compound & space group & method & net magnetic moment [μB per atom] \\
\hline
AlSe & R3m & r2SCAN+rVV10 & 0.00 \\
Bi2Sb2S3 & R-3m & optB86b-vdW & 0.00 \\